Calculated properties

zircon-type ZrSiO₄, Zr vacancy, total spin moment of 1 μB in the -3 charge state and 0 μB in the -4 charge state / DFT-r2SCAN (remark: one charge is never the lowest (negative U); this method missed its lab check) / transition level (3−/4−) above Ev: 1.19 eV / transition level (3−/4−) below Ec: 4.05 eV
hydroxylated wurtzite ZnO(0001), with 5.6 bridging OH per nm², reaction O-InEt2* + H2O → O-InEt(OH)* + C2H6 (co-reactant's ligand exchange; following O-H* + InEt3 → O-InEt2* + C2H6; the grafted In is bonded to one O and one OH of the surface), 1.08 nm² cell / r2SCAN+rVV10 (remark: the polar slab has an unscreened field; the saddle covers only a later part of the step) / net charge of the reacting In atom from Bader analysis of the transition state: 1.54 e / net charge of the reacting C atom from Bader analysis of the transition state: -0.37 e
Si(111), with one OH on each top Si atom, recoil ejection of Si from the surface, kick along the outward normal to the Si atom, which has 4 Si-Si bonds to the surface and lies 2.92 Å below the highest atom, 1.15 nm² cell at 0 K / DFT-r2SCAN (remark: this method missed its lab check on differences between elements' cohesive energies) / unrelaxed binding energy of Si (cost of removal as a neutral atom, all atoms fixed): 9.00 eV
amorphous In-Ga-Zn oxide (In:Ga:Zn = 1:4:1), O atom (neighbours Ga at 1.82 Å (which has 4 O), Ga at 1.85 Å (4 O), Zn at 2.22 Å (5 O)), defect-free, quenched sample 5, 1 eV broadening, energy scale calibrated to ZnO's measured peak / LAK with a full core hole on r2SCAN geometries (remark: not checked against measurements; a learned potential made the glass) / peak absorption cross section at the oxygen K edge (1st peak out of 3): 1.24 Mb / O K-edge absorption cross section at the 2nd of 3 peaks: 1.31 Mb / O K-edge XANES peak cross-section (peak 3 of 3): 0.53 Mb
amorphous InGaZnO₄ (a-InGaZnO₄), Zn atom (neighbours O at 1.94, 1.98, 2.14 and 2.19 Å; nearest metal Ga at 2.70 Å; 6.2 Å from the defect) at an O vacancy holding one H (charge 0; as H on metal; the missing O was bonded to 1 In, 2 Ga and 1 Zn; nearest metals Ga at 1.8 Å, Zn at 2.1 Å, In at 2.3 Å, Ga at 2.4 Å and In at 3.3 Å) / LAK on r2SCAN geometries (remark: not checked against measurements; a learned potential made the glass; it may ionize in a larger cell; the isotropic part lacks core polarization; this form is never the stable one in HSE06) / Fermi contact term a_iso for ⁶⁷Zn: 142 MHz / zinc-67 principal hyperfine parameter A of smallest magnitude: 134 MHz / ⁶⁷Zn hyperfine coupling Ayy (intermediate-magnitude principal value): 136 MHz / principal ⁶⁷Zn HFCC (largest in magnitude): 156 MHz
HCOOH(ads) → CHOH(ads) + O(ads) on Ru(0001) at an O precoverage of 5.9 nm⁻², A = 1.02 nm² / harmonic transition-state theory on rev-vdW-DF2 (remark: this method missed its lab check on clean surfaces' barriers; the barrier may be too high, as the path starts above the reactants' lowest state) / log10 k_fwd (s⁻¹) at 200 °C: -0.2 / log10 k_fwd (s⁻¹) at 300 °C: 2.0 / log10 k_fwd (s⁻¹) at 400 °C: 3.5 / log10 of the backward rate constant in site⁻¹ s⁻¹ at 300 °C and unit coverages: 5.2
gaseous BH(PH3), name: hydrido(phosphine)boron / binary-encounter-Bethe (BEB) theory on G0W0 levels//ωB97X-D3(BJ) (remark: not checked against measurements) / electron-impact total ionization cross section (TICS) at 50 eV: 8.03 Å² / electron-impact total ionization cross section (TICS) at 70 eV: 7.99 Å² / electron-impact total ionization cross section (TICS) at 100 eV: 7.38 Å² / electron-impact total ionization cross section (TICS) at 200 eV: 5.42 Å² / electron-impact total ionization cross section (TICS) at 500 eV: 3.00 Å² / electron-impact total ionization cross section (TICS) at 1000 eV: 1.78 Å²
CoSi (P213), interstitial He, most stable site, He next to 2 Co and 1 Si / DFT-r2SCAN / lowest of the three local vibrational mode energies of He (host atoms fixed): 62 meV / second-lowest of the three local vibrational mode energies of He (host atoms fixed): 70 meV / highest He vibrational frequency ħω in the rigid-lattice approximation: 82 meV